Simulation summary

the gas-phase dissociative ionization e⁻ + GaO → Ga + O⁺ + 2 e⁻ was studied in r2SCAN-D4//ωB97X-D3(BJ) (remark: not checked against measurements), where its reaction threshold energy from thermochemistry at 0 K equals 18.05 eV.

the gas-phase dissociative ionization e⁻ + WCp2H → WCpH + Cp⁺ + 2 e⁻ was studied in B2GP-PLYP-D3(BJ)//ωB97X-D3(BJ) (remark: not checked against measurements), where its reaction threshold energy from thermochemistry at 0 K equals 13.82 eV.

dissociative electron ionisation of an isolated SnF₂I molecule into SnFI⁺, atomic fluorine and 2 outgoing electrons was studied in r2SCAN-D4//ωB97X-D3(BJ) (remark: not checked against measurements), where its reaction threshold energy from thermochemistry at 0 K equals 12.36 eV.

the gas-phase ion-pair formation e⁻ + HfCl3(NMe2) → HfCl3⁺ + NMe2⁻ + e⁻ was studied in CCSD(T)//ωB97X-D3(BJ) (remark: not checked against measurements), where its reaction threshold energy from thermochemistry at 0 K equals 11.57 eV.

the gas-phase reaction e + RuOI₂ → RuOI + I⁺ + 2e was studied in B2GP-PLYP-D3(BJ)//ωB97X-D3(BJ) (remark: not checked against measurements; includes a large, rough spin-orbit shift; a ground state's spin is unsure), where its reaction threshold energy from thermochemistry at 0 K equals 13.10 eV.

the gas-phase dissociative ionization e⁻ + TeCl(OiPr) → Te(OiPr) + Cl⁺ + 2 e⁻ was studied in ωB97M-V//ωB97X-D3(BJ) (remark: not checked against measurements), where its reaction threshold energy from thermochemistry at 0 K equals 15.70 eV.

the gas-phase dissociative electron attachment e⁻ + Si(OH)3(OEt) → Si(OH)3 + OEt⁻ was studied in PBE0-D3(BJ)//ωB97X-D3(BJ) (remark: not checked against measurements), where its reaction threshold energy from thermochemistry at 0 K equals 3.52 eV.

Within r2SCAN-D4//ωB97X-D3(BJ), the gas-phase DEA reaction MoCl₆ + e⁻ → MoCl₅ + Cl⁻ (remark: not checked against measurements) is found to have a reaction threshold energy from thermochemistry at 0 K of -1.87 eV.

Within B2GP-PLYP-D3(BJ)//ωB97X-D3(BJ), the gas-phase dissociative ionization e⁻ + AlH(NEtMe2) → AlH + NEtMe2⁺ + 2 e⁻ (remark: not checked against measurements) is found to have a reaction threshold energy from thermochemistry at 0 K of 8.30 eV.

Within ωB97M-V//ωB97X-D3(BJ), the gas-phase dissociative electron attachment e⁻ + SnH3(NEt2) → SnH3 + NEt2⁻ (remark: not checked against measurements) is found to have a reaction threshold energy from thermochemistry at 0 K of 1.83 eV.

the gas-phase dissociative ionization e⁻ + InMe2(OMe) → InMe2 + OCH3⁺ (rearranged) + 2 e⁻ was studied in PBE0-D3(BJ)//ωB97X-D3(BJ) (remark: not checked against measurements), where its reaction threshold energy from thermochemistry at 0 K equals 10.53 eV.

Within CCSD(T)//ωB97X-D3(BJ), electron-impact ion-pair formation from gas-phase Nb(SH)₄ yielding Nb(SH)₃⁺ and SH⁻ (remark: not checked against measurements) is found to have a reaction threshold energy from thermochemistry at 0 K of 8.60 eV.